First-principles data

1. bare a-InGaZnO4 surface, surface Zn atom (bonded to 3 O, and to O of the adsorbate; 1.6 Å below the adsorbate-free surface's top heavy atom) beside intact adsorbed iPrOH, adsorbed at an areal density of 0.86/nm²: r2SCAN ΔSCF on r2SCAN+rVV10 geometries (remark: its lab check passed, but had no case like this; one small patch, and a learned potential made the glass) core-level Zn 2p3/2 binding-energy shift (relative to the substrate's own line) 0.30 eV, initial-state part of the Zn 2p3/2 shift (relative to the substrate's own line) 0.12 eV, final-state (screening) part of the Zn 2p3/2 shift (relative to the substrate's own line) 0.18 eV
2. alpha-quartz SiO2 in P3_221, No. 154, germanium replacing silicon: DD-RSH-CAM (remark: the host's gap may be too wide) transition level above valence band (0/-2) 9.10 eV, transition level below conduction band (0/-2) 1.82 eV
3. α-Ga2O3 in R-3c, interstitial Ti: r2SCAN with HSE06 band edges (remark: a lower state may be missing; the guest may have taken a host atom's site; less sure for a partly filled d or f shell; an unsure finite-size correction; a charge may not be stable; the host's gap may be too narrow) transition level above valence band (+4/+3) 3.56 eV, transition level below conduction band (+4/+3) 1.08 eV
4. gas-phase dissociative ionization e⁻ + HfCp(OMe) → HfCp + OCH3⁺ (rearranged) + 2 e⁻: PBE0-D3(BJ)//ωB97X-D3(BJ) (remark: not checked against measurements) thermochemical threshold energy at 0 K 12.47 eV